crystal	symmetry	system	functional	remark	formation energy [eV]
SrCaMgPSb	Cmc21	neutral Mg vacancy, 30-atom cell, from the pure elements	DFT (r2SCAN)	doubtful	3.0
NbTi5C2N4	P3m1	neutral Ti vacancy (VTi) (site 3 of 5), 48-atom cell, from the pure elements	DFT (r2SCAN)	-	3.1
AuYBa2O6	Fm-3m	neutral Y-on-Au antisite defect (YAu), 40-atom cell, from the pure elements	SevenNet-0 (machine-learned potential)	-	-7.2
ZnAu2Mg4	R-3m	neutral Au-on-Mg antisite defect (AuMg) (11-fold site), 28-atom cell, from the pure elements	DFT (r2SCAN)	-	0.2
Rh4LaMg	F-43m	neutral Mg-on-La antisite defect (MgLa), 24-atom cell, from the pure elements	PET-OMAD-S (machine-learned potential)	-	1.2
Ir2AuTe4	Fd-3m	neutral Ir vacancy, 56-atom cell, from the pure elements	DFT-PBEsol	-	1.5
Al3Ag5	C2/m	neutral Ag vacancy (VAg) (site 3 of 3), 24-atom cell, Ag-rich	DFT (r2SCAN)	-	0.6
V3Te2	I4/mmm	neutral vanadium vacancy (Vac_V) (9-fold site), 25-atom cell, Te-rich	rVV10	-	1.3
Sc10Ge3As3	P-62m	neutral Sc vacancy (VSc) (next to 3 As, 2 Ge and 10 Sc), 32-atom cell, from the pure elements	DFT (r2SCAN)	-	2.4
Ta2WTi2C5	R-3m	neutral Ti vacancy (VTi), 40-atom cell, from the pure elements	PET-OMat-S (machine-learned potential)	-	5.2
Cu2GeSeTe2	Cmc21	neutral Ge-on-Se antisite defect (GeSe), 36-atom cell, from the pure elements	hybrid DFT (HSE06)	doubtful: it includes the strain energy of another functional's geometry	1.4
Ga6ZnCa2	C2/m	neutral Ga-on-Zn antisite defect (GaZn), 36-atom cell, from the pure elements	DFT (r2SCAN)	-	0.0
Ni3PtSi2	P4mm	neutral Si vacancy (VSi) (next to 8 Ni and 1 Pt), 24-atom cell, from the pure elements	MACE-MPA-0 (machine-learned potential)	-	2.9
LaTa6Sn6	P6/mmm	neutral La interstitial, 26-atom cell, from the pure elements	vdW-DF3-opt1	doubtful: it includes the strain energy of another functional's geometry	2.3
MnV3Zn2O8	C2/m	neutral O vacancy (Vac_O) (site 3 of 3), 28-atom cell, from the pure elements	DFT-PBEsol	-	4.0
ordered LaP0.8Sb0.2	C2/m	neutral La vacancy (VLa) (next to 6 P), 30-atom cell, from the pure elements	BLYP	doubtful: it includes the strain energy of another functional's geometry	6.3